compound  symmetry  system  functional  result
Hf3GeO8  Pm-3m  -  PBE+U  V/N 11 Å^3/atom
Pt3SSe5  P3m1  -  optB88-vdW  mean density of states in a window of roughly ±0.2 eV centred on EF 0.203 states/eV per atom
NaCuCl2  R-3m  -  PET-OMAD-S (machine-learned potential)  V/N 18 Å^3/atom
Ba5Bi3  P6_3/mcm  uniaxial strain ∥ [1-100]: -1%  GGA-PBEsol  average lateral strain 0.311 %